r2SCAN+rVV10 gives In₂SnS₄ [Pnma, No. 62] an atomic volume of 22.0 Å^3/atom.

r2SCAN+rVV10 gives the (201) surface of RbCdBrCl₂ [P4/mbm, No. 127] a surface energy γ of 0.34 J m-2.

PBEsol predicts that AcAl₂ [P6/mmm, No. 191] has a volumetric mass density of 5.76 g/cm³, a decomposition energy ΔEd (compound minus competing phases) of -29 meV atom⁻¹ and a density of states at the Fermi level of 0.71 per eV per atom.

the study of a defect (r2SCAN, against HSE06's band edges, with one trapped carrier's self-interaction removed) gives Li on Zn's site in CdZn2O3 [Cc] a defect formation energy for a midgap Fermi level, minimized over the allowed atomic chemical potentials of 1.18 eV.

r2SCAN predicts that Ca₂HfRh₄Al [I4/mmm, No. 139] has a G of 46 GPa and a Young's modulus E of 123 GPa.

r2SCAN+rVV10 predicts that Mg₂P₂Se₆ [R-3, No. 148] has a bulk modulus B of 28 GPa.

r2SCAN+rVV10 gives Cs₃TeF [Pm-3m, No. 221] a net magnetic moment μ of 0.00 Bohr magnetons per atom.

r2SCAN+rVV10 gives the (110) surface of Sr4AcAsSe4 [P4/nmm] a surface energy γ of 0.55 J m-2.